[r²SCAN] amorphous InGaZnO4 quenched at 3 K/ps, Ga atom (bonded to 4 O; 3.35 Å from the defect) at an O vacancy holding one H (charge -1; as H on metal; the missing O was bonded to 2 In, 1 Ga and 1 Zn; nearest metals In at 1.3 Å, In at 2.1 Å, Ga at 2.3 Å, Zn at 2.7 Å and Ga at 3.4 Å) (remark: not checked against measurements; a learned potential made the glass; metals trap two of the electrons, and in HSE06 such forms are almost never as stable as charge +1; without the cell's charged background, about 0.2 eV higher per unit of positive charge; with the core hole its sign may differ): Ga 1s binding energy shift without final-state effects, relative to the Ga average in the defect-free film = 0.24 eV, initial-state contribution to the Ga 1s binding energy shift, referenced to the same atom with no defect present = 0.24 eV
[HSE06 ΔSCF on r²SCAN+rVV10 geometries] (101) face of alpha-cristobalite SiO2 carrying 4.9 hydroxyls per square nanometre as single silanols, Hf atom (in Cl3HfMgO; bonded to O and 3 Cl) of the adsorbed product of the step Mg-O-H* + HfCl4 → Mg-O-HfCl3* + HCl (earlier: MgCp2 binds at O-H and loses Cp as CpH, then H2O replaces the grafted group's Cp with OH, releasing CpH), coverage 0.61 per nm² (remark: its lab check passed, but had no case like this; its calibration, in a metal, may not carry over; the product may have lower forms; less sure for a transition metal in a compound): hafnium 4f7/2 ionisation energy referred to the adsorbate-free surface's vacuum level after calibration against a single measured line = 22.56 eV